Compound, Space group, Case, Theory, Remark, Result
"TiO2 (rutile phase, 8-f.u. supercell, 3 Ti replaced with Ge)", -, "one quasi-random cell, stress-free", PBEsol, not checked against measurements, energy relative to 0.625 rutile TiO2 + 0.375 rutile GeO2 55.7 meV per formula unit
Cu, "Fm-3m, #225", "substitutional W-F pair (both on Cu sites), 108-site supercell, 4.59 Å apart, on lattice sites 4.37 Å apart, sharing no host neighbours", RPBE on rescaled r2SCAN geometries, the same calculation in r2SCAN missed its lab check on indium's pairs in Cu and Ag, binding energy (positive if they attract) 0.069 eV